gas-phase reaction Si(tBu)4 → SiH(tBu)3 + Me2C=CH2 | transition-state theory on r2SCAN-D4//PBE0-D3(BJ) (remark: not checked against measurements) | log10[k∞(200 °C)/s⁻¹]: -24.8 | log10[k∞(300 °C)/s⁻¹]: -17.9 | log10[k∞(400 °C)/s⁻¹]: -13.0